{"compound": "non-crystalline SiO2 with 4.1 surface OH groups per square nanometer", "system": "reaction O-[C5H13O2Si]* + HfCp(NMe2)3 → O-Hf(C5H5)(NMe2)2* + [C5H13O2Si]NMe2 (HfCp(NMe2)3 = (cyclopentadienyl)tris(dimethylamido)hafnium) at a full inhibitor layer of trimethoxy(propyl)silane (bound by Si(nPr)(OMe)3 + H* → SiC5H13O2* + CH4O; 2.8 per nm²), less one molecule per cell,, 1.45 nm² cell, gas at 10 Pa", "method": "transition-state theory on rev-vdW-DF2//r²SCAN+rVV10", "remark": "not checked against measurements; an unconfirmed saddle; one patch of a glass that a learned potential made; the separated products may be too high; the slab has a lower form; with estimated vibrations", "log10 of the site-normalised net rate (s⁻¹) at 150 °C, parallel reactions not considered": -28.8, "log10 of the site-normalised net rate (s⁻¹) at 250 °C, parallel reactions not considered": -24.3, "log10 of the site-normalised net rate (s⁻¹) at 350 °C, parallel reactions not considered": -21.2}
{"compound": "non-crystalline Si3N4 with 4.3 surface NH2 and 4.3 surface NH per square nanometer", "system": "reaction RuCpEt(CO)2 → RuC9H10O2* (in which the surface's Si-N bond parts; RuCpEt(CO)2 = dicarbonyl(cyclopentadienyl)(ethyl)ruthenium) at a full inhibitor layer of acetic acid (bound by AcOH + NH2* → C2H3O2* + NH3; 4.3 per nm²), less one molecule per cell,, 1.16 nm² cell, gas at 10 Pa", "method": "transition-state theory on ωB97M-V//r²SCAN+rVV10", "remark": "not checked against measurements; its edge-sharing tetrahedra may be unusually reactive; one patch of a glass that a learned potential made; the product can fall back, so it assumes a further step that takes 1 s; the slab has a lower form; with estimated vibrations", "log10 of the site-normalised net rate (s⁻¹) at 150 °C, parallel reactions not considered": -10.5, "log10 of the site-normalised net rate (s⁻¹) at 250 °C, parallel reactions not considered": -9.1, "log10 of the site-normalised net rate (s⁻¹) at 350 °C, parallel reactions not considered": -9.2}